Simulation summary

Formula	Space group	Case	Theory	Remark	Result
CH2CHCH adsorbed on Ni(111)	-	-	rev-vdW-DF2	-	net Bader charge on the adsorbate -0.54 e; work function change on adsorption (one adsorbate per 0.85 nm²) -0.70 eV; highest harmonic wavenumber of the adsorbate 3014 cm-1
R3m InGaZnO$_{4}$ with 25% of the In atoms replaced by Tl (3.1×10²¹ cm⁻³)	-	Ga/Zn layer-ordered crystal, periodic neutral dopants, pristine r2SCAN cell, no SOC	DFT-r2SCAN	the same calculation in HSE06 missed its lab check	calculated change in the band gap on doping (between the host-like band edges) -0.256 eV
InGaZnO$_{4}$ (amorphous, low density, 5.53 g/cm³)	-	O atom (bonded to 1 In, 1 Ga and 1 Zn; to 2 In, 1 Ga and 1 Zn without the defect; 3.84 Å from the defect) at interstitial H (charge +1; as a hydroxyl; nearest metals Ga at 2.4 Å, In at 2.7 Å, Ga at 2.8 Å, Zn at 2.9 Å and Ga at 2.9 Å)	HSE06 on r²SCAN geometries	such values missed their lab check; a learned potential made the glass	quadrupole coupling C_Q of ¹⁷O 4.06 MHz
exchange reaction TaI$_{5}$(g) + SiH$_{2}$Cl$_{2}$(g) → TaClI$_{4}$(g) + SiH$_{2}$ClI(g)	-	-	ωB97M-V//ωB97X-D3(BJ)	not checked against measurements	reaction enthalpy at 298 K -2.0 kJ/mol; Gibbs energy of reaction at 100 °C and 1 bar -8.5 kJ/mol; Gibbs energy of reaction at 200 °C and 1 bar -10.7 kJ/mol; Gibbs energy of reaction at 300 °C and 1 bar -12.9 kJ/mol; Gibbs energy of reaction at 400 °C and 1 bar -15.2 kJ/mol
aqueous oxidation of the Si-H bond of Si(NH2)3-H (a cluster model of hydrogen-rich nitride or polysilazane) by H2O2	-	stepwise oxidative pathway, 1 M etchant, 3 added explicit waters	ωB97M-V/C-PCM//B3LYP-D4	this method missed its lab check; the change with temperature is unreliable; probably overstates the barrier, as another protonated group would leave first	log10 of the Eyring rate per bond in s⁻¹ (80 °C, 1 mol/L of etchant) 1.8
amorphous oxide of In and Zn in the atomic ratio 1:1	-	O atom (bonded to 2 In and 2 Zn at 1.97 to 2.40 Å), quenched, defect-free, sample ID 2	HSE06 on r²SCAN geometries	such values missed their lab check; a learned potential made the glass	quadrupole coupling C_Q of ¹⁷O 3.83 MHz
the reaction RuCp2(g) → Ru(s) + 5 C2H2(g)	-	-	r²SCAN+rVV10//rev-vdW-DF2	this method missed its lab check, putting depositions too far uphill	electronic reaction energy 11.19 eV; reaction free energy with each gas at 1 bar (200 °C) 7.36 eV; reaction free energy with each gas at 1 bar (300 °C) 6.65 eV; reaction free energy with each gas at 1 bar (400 °C) 5.94 eV
N on O's site in amorphous Ga-Zn oxide (Ga:Zn = 2:1)	-	at an O site originally bonded to Ga at 1.85 Å, Ga at 1.90 Å, Ga at 1.90 Å	DFT-r2SCAN	a learned potential made the glass; not checked against measurements, and a related check on crystals missed; one site in one model	reaction energy of filling the O vacancy (negative if favourable) (from ½N2, charge 0 when empty and -1 when filled, Fermi level at the conduction band minimum) -0.57 eV; reaction energy of filling the O vacancy (negative if favourable) (from ½N2, charge +2 when empty and -1 when filled, Fermi level at the conduction band minimum) -1.59 eV
W substituting for Mo in free-standing monolayer 2H-MoTe$_{2}$	-	-	DFT-HSE06	such sites, shapes and spins missed their lab check	net spin moment (charge 0) 0.0 μB; distance from the W atom to its nearest neighbour, Te (charge 0) 2.71 Å; Bader charge of the W atom (charge 0) 0.72 e
wurtzite aluminum nitride	P6$_{3}$mc	point defect Va$_\text{N}$, charge -2, spin 1/2, about Cs symmetry, nucleus: N with 4 Al at 1.86 to 1.95 Å, 3.51 Å from the atom with the most spin, mean of 2 alike	DFT-HSE06	-	net p spin on the atom (in its PAW sphere) 0.030 electrons
gaseous RuF(CO)4⁻	-	singlet, anion of: tetracarbonylfluororuthenium	ωB97X-D3(BJ)	-	zero-point energy 0.930 eV
gaseous Mo(MeCp)	-	name: (methylcyclopentadienyl)molybdenum	PBE0-D3(BJ)//ωB97X-D3(BJ)	-	electronic energy of the doublet relative to the sextet 0.31 eV; electronic energy of the quartet relative to the sextet 0.19 eV
HfO2	Pca21	vacancy of Hf next to a vacancy of O, in its lowest form at each charge	DFT-r2SCAN	not checked against measurements	transition level above valence band (-2/-3) 4.27 eV; pressure coefficient of the transition level's height above the valence band (-2/-3) 6 meV/GPa; pressure coefficient of the transition level's depth below the conduction band (-2/-3) 5 meV/GPa
single K adatom on suspended graphene containing a divacancy with its 4 edge atoms alternately replaced by N and O	-	initial adsorption site, periodic layer of 70 atoms per supercell	r²SCAN+rVV10	-	work function (on the atom's side) 2.93 eV
wurtzite-structure AlN containing 25 at.% magnesium and 12.5 at.% tantalum relative to total cations	-	(0001) growth plane, +1% biaxial strain, disorder represented by a single quasi-random Al$_{30}$Mg$_{12}$Ta$_{6}$N$_{48}$ supercell	r²SCAN+rVV10	-	mean Born effective charge of N (perpendicular to c) -2.57 e; mean Born effective charge of N (along c) -2.80 e
TiF$_{4}$/C54-TiSi$_{2}$(111) (Si termination, Ti precoverage 17.6 nm⁻²)	-	lateral cell area: 1.36 nm²	rev-vdW-DF2	this method missed its lab check on clean surfaces; the program warned about an electronic state	adsorption energy (negative if bound) -4.59 eV
4-atom Pt nanocluster on ML h-BN	-	most stable structure located, not reacted with the substrate	r²SCAN+rVV10	this method missed its lab check; a much lower form may have been missed	binding energy per atom against isolated adatoms (positive if bound) 1.73 eV; energy to detach one atom as an isolated adatom 2.63 eV; energy per atom relative to the bulk metal 2.67 eV; binding energy per atom against free atoms (positive if bound) 3.44 eV; energy to split into adsorbed clusters of 2 and 2 atoms 3.71 eV
the gas-phase dissociative ionization e⁻ + La(CF3)2 → La(CF3) + CF3⁺ + 2 e⁻	-	-	B2GP-PLYP-D3(BJ)//ωB97X-D3(BJ)	not checked against measurements; the neutral has a lower form	thermochemical threshold energy at 0 K 12.41 eV
gaseous Ru(acac)(CO)⁻	-	triplet, anion of: (acetylacetonato)(carbonyl)ruthenium	ωB97X-D3(BJ)	a ground state's spin is unsure	zero-point energy 3.266 eV
W_1 on Re(0001)	-	-	DFT-PBEsol	the same calculation in r2SCAN+rVV10 missed its lab check on barriers	hopping diffusion barrier in the easiest direction 0.378 eV
stepped 4H-SiC(000-1) surface with bilayer steps, H-terminated except at the reaction site	-	reaction SiCl4(g) → SiCl3* + Cl* (dissociative adsorption; SiCl3 goes to the C atom and Cl to the Si atom) at an atom of a step's edge and a top atom bonded to it (bare Si and bare C), lateral cell area of 2.62 nm²	transition-state theory on HSE06-D3(BJ)//r²SCAN+rVV10	r2SCAN+rVV10 missed its lab check on barriers	log10 of the rate of crossing the barrier in s⁻¹ (from the gas at 1 Torr, per free site, 1100 °C) 3.1; log10 of the rate of crossing the barrier in s⁻¹ (from the gas at 1 Torr, per free site, 1350 °C) 3.0; log10 of the rate of crossing the barrier in s⁻¹ (from the gas at 1 Torr, per free site, 1600 °C) 2.9; log10 of the rate constant of crossing the barrier in s⁻¹ (from the adsorbed state, 1100 °C) 11.6; log10 of the rate constant of crossing the barrier in s⁻¹ (from the adsorbed state, 1350 °C) 11.6; log10 of the rate constant of crossing the barrier in s⁻¹ (from the adsorbed state, 1600 °C) 11.7
H-terminated Si(110) (one H per top Si atom) with 2.4 H per nm² replaced by Cl	-	reaction H(surface) + HCl(g) → Cl(surface) + H2(g), A = 1.25 nm² per surface cell	HSE06//r²SCAN+rVV10	r2SCAN+rVV10 missed its lab check on metals	mean reaction energy (from zero up to this coverage) -0.61 eV; mean reaction energy (from 0.8 per nm² up to this coverage) -0.60 eV
pristine TiN(100)	-	reaction Ru(EtCp)2 → C14H17Ru* + H* (by C-H scission, on the surface's metal atoms; Ru(EtCp)2 = bis(ethylcyclopentadienyl)ruthenium) at a full inhibitor layer of acetylacetone (enol) (bound by Hacac → C5H7O2* + ½ H2; 3.4 per nm²), less one molecule per cell,, slab cell with a surface area of 1.78 nm²	optB88-vdW//r²SCAN+rVV10	not checked against measurements; a product has no bond to the surface, and might desorb	reaction energy (from the separated reactants to the adsorbed products) 0.79 eV
an isolated pair of neutral F and K atoms	-	lowest electronic state found, head-on collision, by centre-of-mass energy	scalar-relativistic r²SCAN	not checked against measurements	distance of closest approach (at 1000 eV) 0.3658 Å; distance of closest approach (at 3000 eV) 0.2242 Å